Computed values

Task: estimate the rev-vdW-DF2 result for Ru(CH2CHCHCH2)(PhEt) adsorbed on Ru(0001) precovered with 1.3 PhEt per nm² (1.59 nm² cell, PhEt: ethylbenzene).
Answer: total net Bader charge summed over the adsorbate atoms -0.61 e, ΔΦ_ads -0.35 eV and ω_max of the adsorbate (harmonic) 3096 cm-1

Q: What does r2SCAN+rVV10 give for benzotriazole adsorbed on bare Rh(111) (coverage 1.01 per nm², intact)?
A: The q_ads (Bader, net) is -0.61 e and the change in work function on adsorption (ΔΦ) is -1.19 eV.

Q: What does r2SCAN+rVV10 give for InCl3/a-SiO2 with 4.1 surface OH groups per nm² (coverage 0.69 per nm², intact) (remark: one small patch, and a learned potential made the glass; the surface is metastable, as it has a lower form)?
A: The q_ads (Bader, net) is -0.05 e and the E_vac(after adsorption) − E_vac(before adsorption) is 0.56 eV.

Q: What does rev-vdW-DF2 give for CHOH on the (110) surface of molybdenum precovered with 5.3 chlorine atoms per nm² (1.12 nm² cell)?
A: The total net Bader charge summed over the adsorbate atoms is -0.63 e, the ΔΦ_ads is 0.07 eV and the ω_max of the adsorbate (harmonic) is 3602 cm-1.

Q: What does rev-vdW-DF2 give for Ir(111) with adsorbed CH3CHNHCH3?
A: The total net Bader charge summed over the adsorbate atoms is 0.08 e, the adsorption-induced work function change at a coverage of one adsorbate per 1.03 nm² is -1.20 eV and the ω_max of the adsorbate (harmonic) is 3302 cm-1.